{"formula": "RhAuCd₂In₂", "sg": "#99", "case": "superlattice period 3 + 3", "xc": "DFT (r2SCAN)", "density of states N(E) averaged over approximately EF ± 0.4 eV [states/eV per atom]": 0.419}